{"compound": "Nb2Ta2HfC5", "space_group": "Imm2", "method": "PBEsol", "remark": "doubtful: the k-mesh, or the interpolation on it, may be too coarse", "density of states N(E) averaged over approximately EF ± 0.2 eV [states/eV per atom]": 0.281}
{"compound": "S phase (Al2CuMg)", "system": "(001) facet, d_slab = 14.2 Å", "method": "PBE", "density of states N(E) averaged over approximately EF ± 0.2 eV [states/eV per atom]": 0.382}
{"compound": "dicalcium nitride", "space_group": "R-3m", "method": "LDA", "density of states N(E) averaged over approximately EF ± 0.2 eV [states/eV per atom]": 0.306, "mean Fermi speed [10⁵ m/s]": 4.554}
{"compound": "ScLaSi(100) surface", "space_group": "I4/mmm", "system": "d_slab = 8.7 Å", "method": "WC", "density of states N(E) averaged over approximately EF ± 0.2 eV [states/eV per atom]": 1.459}
{"compound": "MoW2Si6", "space_group": "C2/m", "method": "PBE", "density of states N(E) averaged over approximately EF ± 0.2 eV [states/eV per atom]": 0.085}
{"compound": "vanadium disilicide", "system": "(0001)-oriented film, around 11 angstroms thick, outermost vanadium swapped out for molybdenum", "method": "r²SCAN", "remark": "doubtful", "density of states N(E) averaged over approximately EF ± 0.2 eV [states/eV per atom]": 0.526}
{"compound": "Al", "system": "(0001) film, about 12 Å thick, with In for the outermost Al", "method": "LDA", "density of states N(E) averaged over approximately EF ± 0.2 eV [states/eV per atom]": 0.449}
{"compound": "Al2Ti", "system": "(010)-oriented film, around 12 angstroms thick, outermost aluminum swapped out for nickel", "method": "PBEsol", "density of states N(E) averaged over approximately EF ± 0.2 eV [states/eV per atom]": 0.774}
{"compound": "WNbTe4", "space_group": "Cm", "method": "r²SCAN", "density of states N(E) averaged over approximately EF ± 0.2 eV [states/eV per atom]": 0.489}
{"compound": "cobalt aluminide", "space_group": "R-3m", "method": "PBEsol", "density of states N(E) averaged over approximately EF ± 0.2 eV [states/eV per atom]": 0.921, "mean Fermi speed [10⁵ m/s]": 3.368, "electron spin polarization in an energy window around EF [%]": -28.74, "maximum site-projected spin moment [μ_B]": 0.657}
{"compound": "Pb4AuRh(100) surface", "space_group": "I422", "system": "d_slab = 14.2 Å", "method": "PBE", "density of states N(E) averaged over approximately EF ± 0.2 eV [states/eV per atom]": 0.553}
{"compound": "MnP-type nickel monosilicide(001) surface", "system": "d_slab = 13.8 Å", "method": "PBEsol", "density of states N(E) averaged over approximately EF ± 0.2 eV [states/eV per atom]": 0.391}